Simulation summary

PBEsol gives wurtzite-type GaN with strontium substituted on 8.33% and hafnium on 8.33% of the cation sites (fully relaxed, single Ga40Sr4Hf4N48 SQS) (remark: not checked against measurements) an open-circuit LA velocity along c, vL^D of 6.70 km s⁻¹.
r²SCAN gives wurtzite-type GaN with beryllium substituted on 4.17% and germanium on 4.17% of the cation sites (fully relaxed, single Ga44Be2Ge2N48 SQS) (remark: not checked against measurements) an open-circuit LA velocity along c, vL^D of 8.19 km s⁻¹.